DFT results

the reaction Ru(EtCp)2* → Ru(cyclo[C(CHCH3)CHCHCHCH])(EtCp)* + H* on Al-terminated RuAl(100) precovered with 13.6 H per nm² (1.61 nm² cell) was studied in RPBE//rev-vdW-DF2, where its intrinsic activation energy of the surface step, from the adsorbed reactant equals 1.33 eV.
loss of C₂H₅ from adsorbed Al(C₂H₅)₃, giving Al(C₂H₅)₂* and C₂H₅*, on Al-terminated Al₃Ta(110) already carrying 2.9 N(CH₃)₂ per nm² (1.4 nm² cell) was studied in rev-vdW-DF2 (remark: this method missed its lab check on clean surfaces' barriers; it may split as it lands; the layer rearranges into a higher form than its reference, and a lower one may exist), where its intrinsic activation energy of the surface step, from the adsorbed reactant equals 0.17 eV.
the surface reaction cyclo[CH(SiI₃)CHCHCHCH](ads) → Cp(ads) + SiI₃(ads) on Si-terminated HfSi(210) (b < c < a setting) was studied in optB88-vdW//rev-vdW-DF2 (remark: the same calculation in rev-vdW-DF2 missed its lab check; it probably has a faster way to split; further bonds break past the saddle), where its intrinsic activation energy of the surface step, from the adsorbed reactant equals 0.44 eV and its transition-state energy relative to the gas-phase reactant equals -2.24 eV.
the reaction CH3CH2OH* → CH2CH2OH* + H* on Rh(111) precovered with 3.0 PF3 per nm² (1.01 nm² cell) was studied in r2SCAN+rVV10//rev-vdW-DF2 (remark: the same calculation in rev-vdW-DF2 missed its lab check on clean surfaces' barriers; the slab's lower magnetic state isn't used), where its intrinsic activation energy of the surface step, from the adsorbed reactant equals 0.60 eV, its transition-state energy relative to the separately adsorbed products equals 0.71 eV and its ΔΔE_TS (covered − clean, each vs. gas phase) equals -0.12 eV.
the reaction WO2Cl2* → WOCl2* + O* on Si-terminated tetragonal WSi2(112) precovered with 18.5 W per nm² (1.24 nm² cell) was studied in r2SCAN+rVV10//rev-vdW-DF2 (remark: the same calculation in rev-vdW-DF2 missed its lab check on clean surfaces' barriers; the surface itself rearranges; an adsorbed state may be short-lived; it may split as it lands; the barrier may be too high, as the path starts above the reactants' lowest state; the layer is metastable; only an estimate, as no saddle converged; further bonds break past the saddle), where its intrinsic activation energy of the surface step, from the adsorbed reactant equals 1.17 eV.
MoCl₄* → MoCl₃* + Cl* on Mo(321) precovered with 7.2 Cl/nm² (1.11 nm² cell) was studied in RPBE//rev-vdW-DF2 (remark: the layer rearranges into a higher form than its reference, and a lower one may exist; an adsorbed state may be short-lived; it may split as it lands; the saddle has no imaginary mode on a rigid slab; the saddle is mainly another motion than the bond's breaking; the reactant is unbound in this method, so this means little; the top lies below the separated reactants or products), where its intrinsic activation energy of the surface step, from the adsorbed reactant equals -0.01 eV.
the splitting of surface-bound Si₃H₈ into surface-bound SiH₃SiHSiH₃ and H on the Ni/Si-terminated (111) face of NiSi already carrying 8.6 CO adsorbates per square nanometer (1.16 nm² cell) was studied in r2SCAN+rVV10//rev-vdW-DF2 (remark: the same calculation in rev-vdW-DF2 missed its lab check on clean surfaces' barriers; the surface itself rearranges; the barrier may be too high, as the path starts above the reactants' lowest state; the layer rearranges into a higher form than its reference, and a lower one may exist), where its intrinsic activation energy of the surface step, from the adsorbed reactant equals 1.77 eV.
the reaction Al(CH3)2ClF* → Al(CH3)2F* + Cl* on Al-terminated D023-ZrAl3(110) was studied in r2SCAN+rVV10//rev-vdW-DF2 (remark: the same calculation in rev-vdW-DF2 missed its lab check; the barrier may be too low, as DFT didn't follow the whole path), where its intrinsic activation energy of the surface step, from the adsorbed reactant equals 0.56 eV.